LiScS2 [R-3m], biaxial ε_∥ = -2%, (0001) plane by PBEsol -> strain energy per atom 7.114 meV/atom, mean in-plane stress σ_∥ (positive = tensile) -3.330 GPa
ordered InP0.4As0.6 [Imm2], biaxial ε_∥ = +0.75%, (010) plane by PBEsol -> strain energy per atom 0.858 meV/atom, mean in-plane stress σ_∥ (positive = tensile) 0.849 GPa
Sn2CSi [P3m1], uniaxially strained by -1.2% along [0001] by PET-OMat-S (machine-learned potential) -> strain energy per atom 1.468 meV/atom, applied uniaxial stress (σ > 0 for tension) -1.820 GPa
Zr2Rh2BiSb [R3m], uniaxially strained by +1.5% along [0001] by PBE -> strain energy per atom 2.083 meV/atom, applied uniaxial stress (σ > 0 for tension) 2.153 GPa
CoNi2Si6 [P-3m1], uniaxially strained by -2.4% along [0001] by GFN1-xTB (tight binding) -> strain energy per atom 3.665 meV/atom, applied uniaxial stress (σ > 0 for tension) -3.232 GPa
chalcopyrite CuGaSe2 [I-42d], +2.4% biaxial strain in the (001) plane by PBEsol -> strain energy per atom 6.070 meV/atom, mean in-plane stress σ_∥ (positive = tensile) 1.849 GPa
ZrMo2O8 [C2/c], -1% uniaxial strain along [100] by PBE -> strain energy per atom 0.323 meV/atom, applied uniaxial stress (σ > 0 for tension) -0.766 GPa
HgZnSSe [R3m], +1% uniaxial strain along [0001] by PBEsol -> strain energy per atom 0.566 meV/atom, applied uniaxial stress (σ > 0 for tension) 0.814 GPa
A15 Ti3Pt, uniaxially strained by +1.5% along [111] by MEAM (force field) -> strain energy per atom 1.110 meV/atom, applied uniaxial stress (σ > 0 for tension) 1.462 GPa
GeS2 [P4_2/nmc], biaxial ε_∥ = -1.5%, (001) plane by PBE+D3(BJ) -> strain energy per atom 4.279 meV/atom, mean in-plane stress σ_∥ (positive = tensile) -2.061 GPa
ordered W0.5Mo0.5O2 [P-6m2], +1% axial strain along [1-100] at fixed cross-section by PET-MAD-S 1.6+D3(BJ) (machine-learned potential) -> strain energy per atom 1.843 meV/atom, applied uniaxial stress (σ > 0 for tension) 4.838 GPa
Ni2AsBr [P-4m2], uniaxially strained by +3.6% along [100] by PBEsol -> strain energy per atom 5.290 meV/atom, applied uniaxial stress (σ > 0 for tension) 2.628 GPa
Y3ScCu4 [Im-3m], biaxial ε_∥ = +3%, (001) plane by PBE (remark: doubtful) -> strain energy per atom 12.85 meV/atom
PdNiGe2 [P21/m], +1.5% biaxial strain in the (001) plane by SevenNet-l3i5 (machine-learned potential) -> strain energy per atom 1.395 meV/atom, mean in-plane stress σ_∥ (positive = tensile) 0.948 GPa
ordered Mg0.25Cd0.5Zn0.25Te [Cm], (001)-plane biaxial strain: +2%, cell clamped out of plane by PET-OMAD-S (machine-learned potential) -> strain energy per atom 6.935 meV/atom, mean in-plane stress σ_∥ (positive = tensile) 1.638 GPa
ordered InP0.5As0.5 [P-4m2], (001)-plane biaxial strain: +2.4%, cell clamped out of plane by PET-MAD-S 1.6+D3(BJ) (machine-learned potential) -> strain energy per atom 12.35 meV/atom, mean in-plane stress σ_∥ (positive = tensile) 2.950 GPa
Bi3SbS3Te3, ultrathin sheet, isotropic in-plane strain of +2% by PBE -> strain energy per atom 5.899 meV/atom, average in-plane stress (tensile positive) 1.521 N/m
3C-SiC [F-43m], +1.2% [001]/[110] shear strain by B3LYP (remark: doubtful: it includes the strain energy of another functional's geometry) -> strain energy per atom 1.219 meV/atom
Li2AgSb [Cmcm], +2.4% biaxial strain in the (001) plane by WC -> strain energy per atom 4.398 meV/atom, mean in-plane stress σ_∥ (positive = tensile) 1.402 GPa
Sc2AlN3 [P-3m1], +3% uniaxial strain along [1-100], other dimensions held by rSCAN -> strain energy per atom 12.19 meV/atom, applied uniaxial stress (σ > 0 for tension) 12.62 GPa
Sn2SO, ultrathin sheet, isotropic in-plane strain of -2% by PET-MAD-S 1.6+D3(BJ) (machine-learned potential) -> strain energy per atom 4.453 meV/atom, average in-plane stress (tensile positive) -0.912 N/m
ordered Hf0.75Ti0.25N [Pmm2], uniaxially strained by -1.5% along [001] by r2SCAN -> strain energy per atom 3.986 meV/atom, applied uniaxial stress (σ > 0 for tension) -7.593 GPa
ordered Mg0.5Zn0.5Se [P6_3mc], biaxial ε_∥ = +2.4%, (0001) plane by PBE -> strain energy per atom 7.898 meV/atom, mean in-plane stress σ_∥ (positive = tensile) 2.075 GPa
ordered Sn0.2Ge0.8 [R3m], biaxial ε_∥ = -1.2%, (010) plane by GFN1-xTB (tight binding) -> strain energy per atom 2.506 meV/atom, mean in-plane stress σ_∥ (positive = tensile) -1.298 GPa
merenskyite (PdTe2), (0001)-plane biaxial strain: +2%, cell clamped out of plane by MACE-MPA-0 (machine-learned potential) -> strain energy per atom 7.932 meV/atom, mean in-plane stress σ_∥ (positive = tensile) 2.424 GPa
Hf4PtSi3 [Pm], biaxial ε_∥ = +3%, (001) plane by PET-OMat-S (machine-learned potential) -> strain energy per atom 23.14 meV/atom, mean in-plane stress σ_∥ (positive = tensile) 6.723 GPa
ordered In0.75Al0.25N [Cm], biaxial ε_∥ = +1.5%, (001) plane by GFN1-xTB (tight binding) -> strain energy per atom 2.710 meV/atom, mean in-plane stress σ_∥ (positive = tensile) 1.754 GPa
KAg3Se2 [C2/m], +3% biaxial strain in the (010) plane by PBE -> strain energy per atom 6.363 meV/atom, mean in-plane stress σ_∥ (positive = tensile) 1.312 GPa
LaThRu6B4 [P6/mmm], biaxial ε_∥ = -1%, (10-10) plane by MACE-MPA-0 (machine-learned potential) -> strain energy per atom 2.835 meV/atom, mean in-plane stress σ_∥ (positive = tensile) -3.313 GPa
NbSn2S3Se3 [P3m1], biaxial ε_∥ = -4.5%, (0001) plane by r2SCAN+rVV10 (remark: doubtful: it includes the strain energy of another functional's geometry) -> strain energy per atom 66.29 meV/atom
h-BN [P6_3/mmc], biaxial ε_∥ = +0.5%, (0001) plane by r2SCAN+rVV10 -> strain energy per atom 1.420 meV/atom, mean in-plane stress σ_∥ (positive = tensile) 5.518 GPa
Hf2TiSe4Te2 [P3m1], biaxial ε_∥ = +1.6%, (0001) plane by rev-vdW-DF2 -> strain energy per atom 4.254 meV/atom, mean in-plane stress σ_∥ (positive = tensile) 1.728 GPa